According to DFT-r2SCAN, Sb at the Sn position (SbSn) in SnSi₅C₆ in P-4m2, no. 115 (1 in every 4 substituted) has a theoretical widest DOS gap near the Fermi level EF of 1.363 eV and a theoretical HOMO-LUMO gap of 0.000 eV. At the RS-DDH level, Rb₄Cl₃Br in I4/mmm, no. 139 shows a theoretical widest DOS gap near the Fermi level EF of 7.944 eV and a theoretical HOMO-LUMO gap of 7.944 eV.